Formula & Symmetry & System & Theory & Remark & Result \\
\hline
MgZnSe2 & P-4m2 & Ca on Zn's site, an ordered alloy & DD-RSH-CAM & a charge may not be stable & transition level above valence band (+2/0) 0.22 eV; transition level below conduction band (+2/0) 3.53 eV \\
zinc-blende ZnS & - & Cu–vacancy pair moving on the Zn sublattice, path: the lowest for long-range travel, charge -2 & r2SCAN & not checked against measurements & lowest principal value of the saddle's elastic dipole less the ground state's orientation average (positive if it expands the crystal) -3.5 eV; middle principal value of the saddle's elastic dipole less the ground state's orientation average (positive if it expands the crystal) -3.0 eV; highest principal value of the saddle's elastic dipole less the ground state's orientation average (positive if it expands the crystal) 1.8 eV \\
the gas-phase ligand exchange SiH3N(CH3)2 + SiH(CH3)3 → SiH4 + Si(CH3)3(N(CH3)2) & - & - & transition-state theory with Eckart tunneling on PW6B95-D3(BJ)//ωB97X-D3(BJ) & not checked against measurements & log10 of the rate constant in cm³ molecule⁻¹ s⁻¹ (100 °C, high-pressure limit) -32.0; log10 of the rate constant in cm³ molecule⁻¹ s⁻¹ (200 °C, high-pressure limit) -28.6; log10 of the rate constant in cm³ molecule⁻¹ s⁻¹ (300 °C, high-pressure limit) -26.4; log10 of the rate constant in cm³ molecule⁻¹ s⁻¹ (400 °C, high-pressure limit) -24.8 \\
alpha-Ga2O3 & R-3c & S on O's site, neutral, 1e20 defects/cm³, averaged over directions & PBEsol (partly with r²SCAN force constants) + T-matrix and Boltzmann transport & the same calculation in r2SCAN missed its lab check & lattice thermal conductivity at 200 K 22.1 W/(m K); lattice thermal conductivity at 400 K 10.1 W/(m K); lattice thermal conductivity at 600 K 6.75 W/(m K) \\
AlN & - & Ge–C complex (Ge_Al–C_N), charge -1, spin 1/2, about Cs symmetry, nucleus: Al with 4 N at 1.88 to 1.90 Å, 5.23 Å from the atom with the most spin, mean of 2 alike & HSE06 & this charge is never the stable one; the isotropic part lacks core polarization & isotropic ²⁷Al hyperfine coupling a 11.5 MHz; axial ²⁷Al hyperfine coupling b (A∥ = a + 2b) 0.43 MHz \\
isolated Ni adatom on Mo(110) under 3% biaxial compressive strain & - & - & transition-state theory on RPBE with r²SCAN+rVV10's prefactor & not checked against measurements & rate per path of hopping in the easiest direction (25 °C) 560000 s⁻¹; rate per path of hopping in the easiest direction (100 °C) 1.1e+07 s⁻¹; rate per path of hopping in the easiest direction (250 °C) 3.5e+08 s⁻¹; rate per path of hopping in the easiest direction (400 °C) 2.3e+09 s⁻¹ \\
monoclinic ZrO2 & - & vacancy–Sc complex (V_O–Sc_Zr), energetically preferred configuration in each charge state & DD-r²SCAN & not checked against measurements & relaxation volume (charge +1, Fermi level at the valence band top) -1.6 Å³; relaxation volume (charge +1, Fermi level at the conduction band bottom) -1.3 Å³; slope of the formation energy with tensile biaxial strain in the (001) plane (charge +1, Fermi level at the valence band top) 42 meV/%; slope of the formation energy with tensile strain under uniaxial stress along [100] (charge +1, Fermi level at the valence band top) 20 meV/% \\
HfZrO4 & Pc & H–Ta complex (H_i–Ta_Hf), total magnetic moment 0 μB for q = -2 and 1 μB for q = -3 & DD-r²SCAN & - & mass-weighted displacement ΔQ between the charge states (-2/-3) 2.20 amu^½ Å; largest displacement of an atom between the charge states (-2/-3) 0.17 Å \\